{"compound": "AgBi(SeO4)2", "space_group": "No. 82", "method": "HSE06", "theoretical minimum direct band gap [eV]": 3.99, "theoretical Eg (with SOC) [eV]": 2.91, "ρ_calc [g/cm^3]": 6.43, "ΔE vs. competing phases [meV per atom]": 21}
{"compound": "LaTm3S6", "space_group": "No. 11", "method": "r²SCAN", "remark": "4f levels left out", "theoretical minimum direct band gap [eV]": 1.35}
{"compound": "Tl2Pt3S4", "space_group": "No. 84", "method": "r2SCAN+rVV10", "theoretical minimum direct band gap [eV]": 0.63}
{"compound": "Cs2NaAlF6", "space_group": "Fm-3m", "method": "PBE0", "theoretical minimum direct band gap [eV]": 9.87, "ρ_calc [g/cm^3]": 4.40}
{"compound": "V2O3", "space_group": "Ibca", "method": "r2SCANh", "theoretical minimum direct band gap [eV]": 1.43, "ρ_calc [g/cm^3]": 4.84, "measured": "V2O3 (R-3c): density = 4.87 g/cm³ (293 K); V2O3 (monoclinic, C2/c): optical gap = 0.66 eV (low-temperature insulating phase)"}
{"compound": "Y3Mg2N4Cl", "space_group": "No. 164", "method": "HSE06", "theoretical minimum direct band gap [eV]": 0.56}
{"compound": "Ba3Co3O8", "space_group": "No. 15", "method": "r2SCAN+U", "theoretical minimum direct band gap [eV]": 1.79}
{"compound": "Li2NiAl2O5", "space_group": "No. 8", "method": "r²SCAN", "theoretical minimum direct band gap [eV]": 2.96}
{"compound": "Na3RhH6", "space_group": "No. 14", "method": "r²SCAN", "theoretical minimum direct band gap [eV]": 3.43}
{"compound": "CsBi2Br7", "space_group": "Pnma", "method": "HSEsol", "theoretical minimum direct band gap [eV]": 3.45, "ρ_calc [g/cm^3]": 5.18, "ΔE vs. competing phases [meV per atom]": 1}
{"compound": "Zn2GaPN4", "space_group": "No. 121", "method": "r²SCAN", "theoretical minimum direct band gap [eV]": 2.73}
{"compound": "ordered AlSb0.75As0.25", "space_group": "No. 121", "method": "HSE06", "theoretical minimum direct band gap [eV]": 1.67}
{"compound": "In2Si2O7", "space_group": "C2/m", "method": "HSE06", "theoretical minimum direct band gap [eV]": 4.82, "ρ_calc [g/cm^3]": 5.01, "ΔE vs. competing phases [meV per atom]": -12, "measured": "density = 5112 kg/m³, or 5.112 g/cm³"}
{"compound": "Rb3SrLa3Se7", "space_group": "No. 160", "method": "HSE06", "theoretical minimum direct band gap [eV]": 2.17}
{"compound": "LuThO2N", "space_group": "P3m1", "method": "HSE06", "theoretical minimum direct band gap [eV]": 4.84, "ρ_calc [g/cm^3]": 10.37, "ΔE vs. competing phases [meV per atom]": 228}
{"compound": "ordered Bi2Te1.5Se1.5", "space_group": "No. 31", "method": "HSE06", "theoretical minimum direct band gap [eV]": 1.20}
{"compound": "tetragonal zirconium oxide", "method": "PBE", "theoretical minimum direct band gap [eV]": 4.13, "measured": "ZrO2 (tetragonal, P42/nmc): smallest direct gap = 5.87 eV (film, nanostructure, 5 nm layers in Al2O3 nanolaminate, Al2O3 absorption subtracted, optical transmission and reflection)"}
{"compound": "RbKPdO2", "space_group": "No. 44", "method": "HSE06", "theoretical minimum direct band gap [eV]": 3.42}
{"compound": "AgGaI4", "space_group": "No. 14", "method": "HSE06", "theoretical minimum direct band gap [eV]": 3.07}
{"compound": "Rb3LuAs2O6", "space_group": "No. 164", "method": "HSE06", "theoretical minimum direct band gap [eV]": 4.82, "ρ_calc [g/cm^3]": 5.03, "ΔE vs. competing phases [meV per atom]": -21}
{"compound": "spinel monocalcium ferrite", "method": "r2SCAN+U+rVV10", "theoretical minimum direct band gap [eV]": 2.45, "measured": "CaFe2O4 (Pnma): band gap = 1.9 eV (p-type)"}
{"compound": "ordered SrTe0.5S0.5", "space_group": "No. 166", "method": "HSE06", "theoretical minimum direct band gap [eV]": 3.05}
{"compound": "KNaGeF6", "space_group": "No. 129", "method": "r²SCAN", "theoretical minimum direct band gap [eV]": 7.13}
{"compound": "Pb2LuSbO6", "space_group": "No. 146", "method": "HSE06", "theoretical minimum direct band gap [eV]": 4.13}
{"compound": "Cs2PdBr4 (cesium tetrabromopalladate)", "space_group": "No. 123", "method": "HSE06", "theoretical minimum direct band gap [eV]": 2.86}
{"compound": "CsCrCl3 (cesium trichlorochromate(II))", "space_group": "No. 15", "method": "r2SCAN+rVV10", "theoretical minimum direct band gap [eV]": 1.13}
{"compound": "CsMg2Zn2P3", "space_group": "P4/mmm", "method": "HSE06", "theoretical minimum direct band gap [eV]": 0.40}
{"compound": "TcF4 (technetium(IV) fluoride)", "space_group": "No. 64", "method": "HSE06", "theoretical minimum direct band gap [eV]": 3.34}
{"compound": "AgInF4", "space_group": "No. 15", "method": "r²SCAN", "theoretical minimum direct band gap [eV]": 1.52}
{"compound": "Li2HgSc2Te5", "space_group": "No. 160", "method": "HSE06", "theoretical minimum direct band gap [eV]": 1.58}
{"compound": "ordered Ba0.5Ca0.5F2", "space_group": "No. 141", "method": "PBE", "theoretical minimum direct band gap [eV]": 6.82}
{"compound": "TlNbO4", "space_group": "P2/c", "method": "HSE06", "theoretical minimum direct band gap [eV]": 3.68}